Crystal  Case  Theory  Remark  Result
dissociative electron attachment to gas-phase TaCl₂Br₂ yielding Cl⁻ and TaClBr₂  -  r²SCAN-D4//ωB97X-D3(BJ)  not checked against measurements; a ground state's spin is unsure  thermochemical threshold E_th(0 K) 0.98 eV
a 4-atom Co cluster on α-cristobalite SiO2(101) with 4.9 F per nm²  unreacted with the surface  HSE06+D3(BJ)//r²SCAN+rVV10  the same calculation in r2SCAN+rVV10 missed its lab check; rests on an intact structure that is metastable against reacting with the surface; the flat form isn't level  energy of the heaped or upright form less the flat-lying form 0.08 eV